{"formula": "Ni2Al2Co2TaTi", "sg": "Cm, monoclinic", "xc": "r2SCAN", "electronic DOS in a window of about ±0.4 eV centered on the Fermi energy [states/eV per atom]": 0.617}
{"formula": "WYO4", "sg": "C2/c, monoclinic", "case": "neutral missing tungsten atom (v_W), 24-site supercell", "xc": "OFR2", "electronic DOS in a window of about ±0.4 eV centered on the Fermi energy [states/eV per atom]": 0.439}
{"formula": "PbSbO2I", "sg": "Cmcm, orthorhombic", "xc": "HSE06", "E_f [eV per atom]": -1.12}
{"formula": "Sb2TeSe2", "sg": "C2/m, monoclinic", "xc": "r2SCAN+D3(BJ)", "bulk modulus B [GPa]": 31}
{"formula": "Cu2Ti3Hf", "sg": "P4mm, tetragonal", "xc": "r2SCAN", "electronic DOS in a window of about ±0.2 eV centered on the Fermi energy [states/eV per atom]": 0.491}
{"formula": "YScCu2", "sg": "P4/mmm", "case": "(110) surface, 7.0 Å film", "xc": "HISS", "computed energy band gap [eV]": 0.00}
{"formula": "BaTiO3 (barium metatitanate)", "sg": "C2221, orthorhombic", "case": "gadolinium at the barium position (Gd_Ba) (site 1 of 2), site fraction 1/6", "xc": "r2SCAN", "computed width of the largest electronic gap close to EF [eV]": 2.474, "computed E_LUMO − E_HOMO [eV]": 0.000, "experimental value": "undoped BaTiO3 (tetragonal, P4mm): band gap 3.2 eV (approximate)"}
{"formula": "Y3PSe2", "sg": "P-3m1, trigonal", "xc": "rev-vdW-DF2", "electronic DOS in a window of about ±0.2 eV centered on the Fermi energy [states/eV per atom]": 0.407}
{"formula": "Sb3Te2S", "sg": "P-3m1, trigonal", "case": "neutral boron interstitial (B_i), relative to the pure elements, supercell of 48 atoms", "xc": "rVV10", "remark": "doubtful", "defect formation enthalpy ΔHf [eV]": 2.37}
{"formula": "BiZnSrSb", "sg": "I4/mmm, tetragonal", "xc": "PBEsol", "modulus of rigidity (Hill average) [GPa]": 23.90, "aggregate Young's modulus Y (VRH) [GPa]": 59.85, "second-order elastic constant C11 [GPa]": 84.38, "second-order elastic constant C12 [GPa]": 42.38, "second-order elastic constant C13 [GPa]": 23.20, "second-order elastic constant C33 [GPa]": 44.19}
{"formula": "KZnP", "sg": "P-6m2", "case": "(11-20) surface, 8.1 Å film", "xc": "HSE06", "mean nearest-neighbour distance [angstrom]": 2.550, "z_max − z_min of the slab's atomic positions [angstrom]": 7.127, "smallest interatomic separation [angstrom]": 2.194}
{"formula": "(10-10) NiIr surface", "sg": "R-3m, rhombohedral", "case": "4.6 Å thin film", "xc": "HSE06", "work function φ [eV]": 5.18}
{"formula": "(101) Bi2Ti surface", "sg": "I4/mcm, tetragonal", "case": "6.7 Å thin film", "xc": "MVS", "work function φ [eV]": 4.17}
{"formula": "TiCr3CuTe8", "sg": "R3m", "xc": "PBEsol", "computed energy band gap [eV]": 0.00}
{"formula": "monoclinic zinc diarsenide", "case": "manganese at the zinc position (Mn_Zn) (site 1 of 2), site fraction 1/8", "xc": "PBEsol", "remark": "doubtful: the moment doesn't fit the electron count, so bands are partly filled on this k-mesh", "M_tot per cell [μ_B]": 4.778, "largest single-site spin moment (m_max) [μ_B]": 3.814}
{"formula": "BaCF", "sg": "C2/m, monoclinic", "xc": "DD-RSH-CAM", "computed width of the largest electronic gap close to EF [eV]": 6.624, "computed E_LUMO − E_HOMO [eV]": 6.624}
{"formula": "CdBa2H6", "sg": "I4/mmm, tetragonal", "case": "neutral missing barium atom (v_Ba), relative to the pure elements, supercell of 45 atoms", "xc": "r2SCAN+rVV10", "defect formation enthalpy ΔHf [eV]": 6.36}
{"formula": "NbWS3Se", "sg": "P21/m", "xc": "r2SCAN+D3(BJ)", "E_f [eV per atom]": -1.05}
{"formula": "Co2Pt2Ni3", "sg": "R3m", "xc": "EAM (force field)", "remark": "without LO-TO splitting", "highest Γ-point phonon frequency [cm^-1]": 295}
{"formula": "Rh2SrP2", "sg": "P3221, trigonal", "case": "ruthenium at the rhodium position (Ru_Rh) (site 2 of 2), site fraction 1/12", "xc": "r2SCAN+rVV10", "substitutional energy [eV]": 0.49}
{"formula": "HgZn2MgSTe3", "sg": "Pm, monoclinic", "xc": "HSE06", "E_f [eV per atom]": -0.66}
{"formula": "Cu9Ag", "sg": "P4/m, tetragonal", "xc": "r2SCAN", "computed energy band gap [eV]": 0.00}
{"formula": "(0001) MnBa3N3 surface", "sg": "P63/m, hexagonal", "case": "10.9 Å thin film", "xc": "r2SCAN+rVV10", "work function φ [eV]": 2.60}
{"formula": "MnTl2SiSe4", "sg": "I-42m, tetragonal", "case": "neutral missing silicon atom (v_Si), 32-site supercell", "xc": "HISS", "remark": "not the ground state", "computed E_LUMO − E_HOMO [eV]": 0.000, "M_tot per cell [μ_B]": 16, "largest single-site spin moment (m_max) [μ_B]": 4.527}